{"formula": "dried amorphous SiO2, with strained, exposed Si and 1.4 free OH per nm²", "case": "reaction BCl3 → BCl2* + Cl*, 1.45 nm² cell", "xc": "r2SCAN+rVV10", "remark": "not checked against measurements; one patch of a glass that a learned potential made; the slab has a lower form", "reaction energy from the separated reactants to the adsorbed products [eV]": -2.00}
{"formula": "surface reaction CH3NCCH_ads → CH2NCCH_ads + H_ads on single-crystal Ru(10-11)", "xc": "optB88-vdW//rev-vdW-DF2", "remark": "not checked against measurements", "reaction energy at infinite separation of the adsorbed species [eV]": 0.05}
{"formula": "Si(001)-(2×1):H with one Sb atom at the nearest non-bonded equivalent top-layer site to the reaction site", "case": "reaction H* + H* → H2(g) (recombinative desorption) at neighbouring atoms of two dimers in one row (Si-H and Si-H), no H on Sb, 2.36 nm² cell", "xc": "r2SCAN+rVV10", "remark": "not checked against measurements", "reaction energy including product desorption [eV]": 2.31, "ΔE(ads. products), pre-desorption reaction energy [eV]": 2.27, "desorption energy of the gas-phase product [eV]": 0.04}
{"formula": "Ir(CH2CHCH2)(a) → Ir(CH2CHCH)(a) + H(a) on IrAl(110)-Al/Ir", "xc": "optB88-vdW//rev-vdW-DF2", "remark": "this method puts whole depositions too far uphill", "reaction energy at infinite separation of the adsorbed species [eV]": 0.01}
{"formula": "reaction AlI2* + CoCl2* → AlClI2* + CoCl* on the Al/Co-terminated CoAl(110) surface", "xc": "RPBE//rev-vdW-DF2", "remark": "this method puts whole depositions too far uphill; a bond is so stretched that an adsorbate may be little more than its pieces; an adsorbate has partly split; the program warned about an electronic state", "reaction energy at infinite separation of the adsorbed species [eV]": -0.92}
{"formula": "the reaction CCCC* → CCC* + C* on Si-terminated PtSi(011) (axes b < a < c)", "xc": "optB88-vdW//rev-vdW-DF2", "remark": "not checked against measurements; the surface itself rearranges", "reaction energy at infinite separation of the adsorbed species [eV]": 2.25}
{"formula": "NH_ads + O_ads -> OH_ads + N_ads on t-MoSi2(112) (Si-terminated)", "xc": "optB88-vdW//rev-vdW-DF2", "remark": "not checked against measurements; the surface itself rearranges", "reaction energy at infinite separation of the adsorbed species [eV]": 0.07}
{"formula": "reaction of Ti(N(CH3)2)2Cl2* with AlI2* to give Ti(N(CH3)2)2Cl* and AlClI2* on Al-terminated γ-TiAl(110)", "xc": "rev-vdW-DF2", "remark": "this method puts whole depositions too far uphill", "reaction energy at infinite separation of the adsorbed species [eV]": 0.17}
{"formula": "the reaction Ti(N(CH3)2)2(NH3)* → Ti(HN(CH3)2)(N(CH3)2)(NH2)* on N/Ti-terminated TiN(100)", "xc": "rev-vdW-DF2", "remark": "this method puts whole depositions too far uphill", "reaction energy at infinite separation of the adsorbed species [eV]": -0.05}
{"formula": "amorphous HfO2 with 6.7 OH per nm²", "case": "reaction O-H* + Hf(MeCp)2Me(OMe) → O-Hf(MeCp)2(OMe)* + CH4 (Hf(MeCp)2Me(OMe) = methoxo(methyl)bis(methylcyclopentadienyl)hafnium) at a full inhibitor layer of bis(dimethylamino)dimethylsilane (bound by SiMe2(NMe2)2 + H* → SiC4H12N* + C2H7N; 1.7 per nm²), 1.19 nm² cell", "xc": "optB88-vdW//r2SCAN+rVV10", "remark": "not checked against measurements; a surface atom is drawn up, over an unknown barrier; one patch of a glass that a learned potential made; the separated products may be too high", "ΔE, separated reactants → separated products [eV]": -1.05}
{"formula": "elementary step cyclo[C(CHCH)CHCHCHCH]* + O* -> cyclo[C(CHCH)CCHCHCH]* + OH* on the Rh(211) surface", "xc": "optB88-vdW//rev-vdW-DF2", "remark": "not checked against measurements", "reaction energy at infinite separation of the adsorbed species [eV]": -0.11}
{"formula": "AlN(0001) with θ(NH2) = 0.75 and θ(NH3) = 0.25 per top-layer Al atom", "case": "reaction N-H* + butanal → N-(butanal·H)*, 1.00 nm² cell", "xc": "rev-vdW-DF2//r2SCAN+rVV10", "remark": "not checked against measurements; the polar slab has an unscreened field", "reaction energy from the separated reactants to the adsorbed products [eV]": 0.11}
{"formula": "amorphous Si36N22C28H54 (SiCN:H, [H] = 39 at.%)", "case": "reaction Si-N + HF → Si-F + H-N of one molecule with one Si-N bond, mean over 3 typical bonds", "xc": "rev-vdW-DF2 on r2SCAN+rVV10 geometries", "remark": "the same calculation in r2SCAN+rVV10 missed its lab check on reaction energies; the glass is a bond-switching model; at some sites the attacked bond doesn't fully break", "reaction energy relative to the gas-phase molecule and the pristine glass (negative = exothermic) [eV]": -0.13}
{"formula": "otherwise clean Ge(001)-2×1 with its in-plane lattice constant strained by −3.0%", "case": "reaction SiH2* → SiH* + H* (decomposition of an adsorbed fragment; the group's H moves to a surface Ge atom that is two bonds from its site) bridging the two atoms of one dimer (Ge and Ge), 2.41 nm² cell", "xc": "rev-vdW-DF2//r2SCAN+rVV10", "remark": "not checked against measurements; the surface rearranged as it relaxed", "reaction energy (ΔE_rxn) [eV]": 0.47}
{"formula": "a-Al2O3 (7.2 OH/nm²)", "case": "reaction Mo(CO)6 → Mo(CO)5* + CO at a full inhibitor layer of ethanethiol (bound by EtSH + OH* → C2H5S* + H2O; 4.5 per nm²), 1.11 nm² cell", "xc": "optB88-vdW//r2SCAN+rVV10", "remark": "not checked against measurements; one patch of a glass that a learned potential made; the slab has a lower form", "reaction energy from the separated reactants to the adsorbed products [eV]": 1.82, "ΔE, separated reactants → separated products [eV]": 1.82}
{"formula": "the reaction CHCHCHCCH* → CHCHCH* + CHC* on Si-terminated TaSi2(10-12)", "xc": "r2SCAN+rVV10//rev-vdW-DF2", "remark": "not checked against measurements", "reaction energy at infinite separation of the adsorbed species [eV]": -1.02}